Within r2SCAN, tetragonal SrRu4B4 (strontium ruthenium boride) in P42/n is found to have a volume-normalized absorption cross section of a small nanosphere in water (400–700 nm) of 11 μm²/μm³ and a volume-normalized absorption cross section of a small nanosphere in water (700–1350 nm) of 4.9 μm²/μm³.
Within r2SCAN+rVV10, rhombohedral Pt2AsTe in R3m is found to have a volume-normalized absorption cross section of a small nanosphere in water (400–700 nm) of 17 μm²/μm³ and a volume-normalized absorption cross section of a small nanosphere in water (700–1350 nm) of 3.6 μm²/μm³.
tetragonal CaNi4SbP2 in P4/mmm was studied in r2SCAN, where its volume-normalized absorption cross section of a small nanosphere in water (400–700 nm) equals 21 μm²/μm³ and its volume-normalized absorption cross section of a small nanosphere in water (700–1350 nm) equals 9.1 μm²/μm³.
Y2ZrPt9 in P4/mmm was studied in r2SCAN, where its volume-normalized absorption cross section of a small nanosphere in water (400–700 nm) equals 7.4 μm²/μm³ and its volume-normalized absorption cross section of a small nanosphere in water (700–1350 nm) equals 3.1 μm²/μm³.
tetragonal intermetallic Sr2Au3ZnIn4 in P-4m2 was studied in r2SCAN, where its volume-normalized absorption cross section of a small nanosphere in water (400–700 nm) equals 26 μm²/μm³ and its volume-normalized absorption cross section of a small nanosphere in water (700–1350 nm) equals 5.5 μm²/μm³.
Within r2SCAN, ThCr2Ge2 in I4/mmm is found to have a volume-normalized absorption cross section of a small nanosphere in water (400–700 nm) of 10 μm²/μm³ and a volume-normalized absorption cross section of a small nanosphere in water (700–1350 nm) of 3.5 μm²/μm³.
tetragonal intermetallic Pd5InSn in P4/mmm was studied in r2SCAN, where its volume-normalized absorption cross section of a small nanosphere in water (400–700 nm) equals 19 μm²/μm³ and its volume-normalized absorption cross section of a small nanosphere in water (700–1350 nm) equals 3.8 μm²/μm³.
Within r2SCAN, cubic intermetallic OsAl in Pm-3m is found to have a volume-normalized absorption cross section of a small nanosphere in water (400–700 nm) of 32 μm²/μm³ and a volume-normalized absorption cross section of a small nanosphere in water (700–1350 nm) of 1.2 μm²/μm³.
Within r2SCAN, hexagonal Y3RhPtIn3Ge in P-6 is found to have a volume-normalized absorption cross section of a small nanosphere in water (400–700 nm) of 14 μm²/μm³ and a volume-normalized absorption cross section of a small nanosphere in water (700–1350 nm) of 4.6 μm²/μm³.
Within r2SCAN, cubic intermetallic HfTiW4 in F-43m is found to have a volume-normalized absorption cross section of a small nanosphere in water (400–700 nm) of 9.8 μm²/μm³ and a volume-normalized absorption cross section of a small nanosphere in water (700–1350 nm) of 3.1 μm²/μm³.
Within r2SCAN, tetragonal intermetallic Sc4Rh5In in P4/mmm is found to have a volume-normalized absorption cross section of a small nanosphere in water (400–700 nm) of 20 μm²/μm³ and a volume-normalized absorption cross section of a small nanosphere in water (700–1350 nm) of 5.9 μm²/μm³.
Within r2SCAN, LaMg2Ni2 in I4/mmm is found to have a volume-normalized absorption cross section of a small nanosphere in water (400–700 nm) of 16 μm²/μm³ and a volume-normalized absorption cross section of a small nanosphere in water (700–1350 nm) of 5.3 μm²/μm³.
Nb2PdSi2 in C2/m was studied in r2SCAN, where its volume-normalized absorption cross section of a small nanosphere in water (400–700 nm) equals 13 μm²/μm³ and its volume-normalized absorption cross section of a small nanosphere in water (700–1350 nm) equals 4.4 μm²/μm³.
Ta2Co3Au2 in R-3m was studied in r2SCAN, where its volume-normalized absorption cross section of a small nanosphere in water (400–700 nm) equals 11 μm²/μm³ and its volume-normalized absorption cross section of a small nanosphere in water (700–1350 nm) equals 4.1 μm²/μm³.
Within r2SCAN, Sr2CuZn4Ge3 in P-4m2 is found to have a volume-normalized absorption cross section of a small nanosphere in water (400–700 nm) of 13 μm²/μm³ and a volume-normalized absorption cross section of a small nanosphere in water (700–1350 nm) of 7.6 μm²/μm³.
cubic intermetallic MgHfIrZn in F-43m was studied in r2SCAN, where its volume-normalized absorption cross section of a small nanosphere in water (400–700 nm) equals 13 μm²/μm³ and its volume-normalized absorption cross section of a small nanosphere in water (700–1350 nm) equals 6.9 μm²/μm³.
tetragonal intermetallic Zr2Pd2Zn in P4/mbm was studied in r2SCAN, where its volume-normalized absorption cross section of a small nanosphere in water (400–700 nm) equals 14 μm²/μm³ and its volume-normalized absorption cross section of a small nanosphere in water (700–1350 nm) equals 5.4 μm²/μm³.
Within r2SCAN, tetragonal intermetallic La2IrIn8 in P4/mmm is found to have a volume-normalized absorption cross section of a small nanosphere in water (400–700 nm) of 18 μm²/μm³ and a volume-normalized absorption cross section of a small nanosphere in water (700–1350 nm) of 4.4 μm²/μm³.
tetragonal Pt8Si (platinum silicide) in I4/mmm was studied in r2SCAN, where its volume-normalized absorption cross section of a small nanosphere in water (400–700 nm) equals 13 μm²/μm³ and its volume-normalized absorption cross section of a small nanosphere in water (700–1350 nm) equals 3.3 μm²/μm³.
HoTiGe in P4/nmm was studied in r2SCAN, where its volume-normalized absorption cross section of a small nanosphere in water (400–700 nm) equals 14 μm²/μm³ and its volume-normalized absorption cross section of a small nanosphere in water (700–1350 nm) equals 5.5 μm²/μm³.
tetragonal Cu2MgSbSe4 in I-42m was studied in r2SCAN+rVV10, where its volume-normalized absorption cross section of a small nanosphere in water (400–700 nm) equals 11 μm²/μm³ and its volume-normalized absorption cross section of a small nanosphere in water (700–1350 nm) equals 4.8 μm²/μm³.
rhombohedral intermetallic Mg2Zn15Al2 in R-3m was studied in r2SCAN, where its volume-normalized absorption cross section of a small nanosphere in water (400–700 nm) equals 5.6 μm²/μm³ and its volume-normalized absorption cross section of a small nanosphere in water (700–1350 nm) equals 2.1 μm²/μm³.
Within r2SCAN, orthorhombic intermetallic BaMgAg2Au in Imm2 is found to have a volume-normalized absorption cross section of a small nanosphere in water (400–700 nm) of 36 μm²/μm³ and a volume-normalized absorption cross section of a small nanosphere in water (700–1350 nm) of 4.2 μm²/μm³.
Within r2SCAN, orthorhombic intermetallic WRu3 in Pmm2 is found to have a volume-normalized absorption cross section of a small nanosphere in water (400–700 nm) of 7.3 μm²/μm³ and a volume-normalized absorption cross section of a small nanosphere in water (700–1350 nm) of 2.9 μm²/μm³.
Ca8CuGa2 in C2/m was studied in r2SCAN, where its volume-normalized absorption cross section of a small nanosphere in water (400–700 nm) equals 32 μm²/μm³ and its volume-normalized absorption cross section of a small nanosphere in water (700–1350 nm) equals 6.9 μm²/μm³.
Within r2SCAN, monoclinic Sr3Ni2Ge4 (strontium nickel germanide) in C2/m is found to have a volume-normalized absorption cross section of a small nanosphere in water (400–700 nm) of 19 μm²/μm³ and a volume-normalized absorption cross section of a small nanosphere in water (700–1350 nm) of 6.4 μm²/μm³.
orthorhombic intermetallic Ca2Pd4Zn5 in Fmmm was studied in r2SCAN, where its volume-normalized absorption cross section of a small nanosphere in water (400–700 nm) equals 26 μm²/μm³ and its volume-normalized absorption cross section of a small nanosphere in water (700–1350 nm) equals 3.9 μm²/μm³.
Within r2SCAN+rVV10, rhombohedral Ca2LaZn2Ge2 (calcium lanthanum zinc germanide) in R-3m is found to have a volume-normalized absorption cross section of a small nanosphere in water (400–700 nm) of 19 μm²/μm³ and a volume-normalized absorption cross section of a small nanosphere in water (700–1350 nm) of 6.6 μm²/μm³.
Ti4Mo3Pt in Pmmm was studied in r2SCAN, where its volume-normalized absorption cross section of a small nanosphere in water (400–700 nm) equals 13 μm²/μm³ and its volume-normalized absorption cross section of a small nanosphere in water (700–1350 nm) equals 4.3 μm²/μm³.
MnGa2 in P4/mmm was studied in r2SCAN, where its volume-normalized absorption cross section of a small nanosphere in water (400–700 nm) equals 9.8 μm²/μm³ and its volume-normalized absorption cross section of a small nanosphere in water (700–1350 nm) equals 8.8 μm²/μm³.
PdCuZnAl in P4mm was studied in r2SCAN, where its volume-normalized absorption cross section of a small nanosphere in water (400–700 nm) equals 27 μm²/μm³ and its volume-normalized absorption cross section of a small nanosphere in water (700–1350 nm) equals 2.7 μm²/μm³.
Within r2SCAN, Pd5AuIn6 in Cmmm is found to have a volume-normalized absorption cross section of a small nanosphere in water (400–700 nm) of 24 μm²/μm³ and a volume-normalized absorption cross section of a small nanosphere in water (700–1350 nm) of 5.1 μm²/μm³.